formula & space group & case & functional & ΔH$_f$ [eV/atom] \\
\hline
NbNiPd & Pmmm & 1 + 1 superlattice & r2SCAN meta-GGA & -0.30 \\
NbMoSe$_4$ & R3m & 4 + 4 superlattice & r²SCAN+D3(BJ) & -0.85 \\
Li2AgAuP4 & P1 & 2 + 2 superlattice & MACE-MPA-0 (machine-learned potential) & -0.28 \\
marcasite-type ruthenium dinitride & - & - & RPA@r²SCAN & 0.46 \\